Simulation summary

CrAg3 (#221) | HSE (remark: doubtful: it includes the strain energy of another functional's geometry) | ΔHf: 0.1 eV atom⁻¹
Cd4Be3S6Se (#160) | PET-MAD-S 1.6 (machine-learned potential) | ΔHf: -0.8 eV atom⁻¹
Sc3GaAl4N8 (#8) | HSE | ΔHf: -1.5 eV atom⁻¹
SrWF6 (R-3m) | GGA-PBEsol | ΔHf: -2.8 eV atom⁻¹
Mn7Ru (#139) | GGA-PBEsol (remark: not the ground state; doubtful) | ΔHf: 0.0 eV atom⁻¹
BaHfPb2O6 (#99) | r²SCAN | ΔHf: -2.4 eV atom⁻¹
NbSe (P-6m2) | LDA (remark: doubtful: it includes the strain energy of another functional's geometry) | ΔHf: -0.6 eV atom⁻¹
W4C3 (#166) | RPA@r2SCAN | ΔHf: 0.2 eV atom⁻¹
MgVRh4Ga2 (#123) | r²SCAN | ΔHf: -0.7 eV atom⁻¹
Ba2BiSb3Se8 (#8) | rSCAN (remark: doubtful: it includes the strain energy of another functional's geometry) | ΔHf: -0.9 eV atom⁻¹
CaIn2Bi (#123) | AM05 (remark: doubtful: it includes the strain energy of another functional's geometry) | ΔHf: -0.4 eV atom⁻¹
MoSTe (#187) | PET-OMat-S (machine-learned potential) (remark: doubtful: it includes the strain energy of another functional's geometry) | ΔHf: -0.5 eV atom⁻¹